## RuK$_2$Cl$_4$Br$_2$ in I4/mmm
HSE06 hybrid DFT results
net magnetic moment μ: 0.22 μB/atom

## SrCdCr$_{2}$O$_{8}$ in I-4m2
r2SCAN+rVV10 results
mean atomic volume: 14.0 Å^3/atom

## BaCuCrAs2 in I-4m2, (100) face, film thickness 8.1 Å
HISS results
calculated E$_{g}$: 0.00 eV

## Ga2NP, (110) film, about 9 Å thick (on the ordered crystal's own axes), with As for the outermost P
DFT (PBEsol) results
ionisation energy: 5.33 eV

## TaWS$_{2}$Te$_{2}$ in P3m1, antimony-for-tellurium substitution (site 2 of 4), 1 in 12
r2SCAN meta-GGA results
remark: doubtful: the average over energy may be far from the value at the Fermi level itself, and can even change the other way
density of states N(E) averaged over approximately E$_{F}$ ± 0.4 eV: 0.478 states/eV per atom

## CaAlAsO in P6$_{3}$mc, (11-20) facet, 9.7 Å film
DFT (PBEsol) results
CBM depth below vacuum: 2.58 eV

## K$_{3}$ZrNb$_{2}$O$_{9}$ in P-3m1, antimony-for-niobium substitution, 1 in 6
HSE06 hybrid DFT results
density of states N(E) averaged over approximately E$_{F}$ ± 0.4 eV: 0.333 states/eV per atom

## Ag$_{8}$Ge, (100) thin film, about 9 Å thick
MS0 results
work function Φ: 4.25 eV

## Sr$_{3}$Au$_{2}$Sn$_{2}$ in C2/m
HSE06 hybrid DFT results
density of states N(E) averaged over approximately E$_{F}$ ± 0.4 eV: 0.378 states/eV per atom

## In$_{3}$Te$_{2}$ in R-3m
vdW-DF3-opt1 results
density of states N(E) averaged over approximately E$_{F}$ ± 0.2 eV: 0.345 states/eV per atom

## PdAu$_{4}$Ag$_{3}$, (100) thin film, about 10 Å thick ({110} on the underlying tetragonal axes), with Cu for the outermost Ag
DFT (PBEsol) results
density of states N(E) averaged over approximately E$_{F}$ ± 0.2 eV: 0.300 states/eV per atom

## Mg$_{2}$Y$_{2}$Cu in Ibam, (0 1 0) facet, 13.5 Å film
DFT (PBEsol) results
calculated E$_{g}$: 0.00 eV